First-principles data

At the DFT-r2SCAN level, Ta2Se/GaN (10-10) shows an interface energy E_int of 0.62 J m-2.